Computed values

formula; space group; theory; result
Hf2TiIn; I4/mmm, #139; r2SCAN; "volume-specific absorption cross-section σ_abs/V of a small sphere in H₂O (400–700 nm) 15 μm²/μm³; volume-specific absorption cross-section σ_abs/V of a small sphere in H₂O (700–1350 nm) 4.7 μm²/μm³"
Na2Cu(SO4)2·2H2O; P2_1/c, #14; r2SCAN; "band gap pressure coefficient -41.2 meV/GPa; computed derivative of the band gap with respect to ln V 1.86 eV; computed derivative of the smallest direct gap with respect to ln V 1.86 eV; volume dependence of the magnetic moment, ∂ln m/∂ln V 0.10; inverse volume compressibility 45.1 GPa"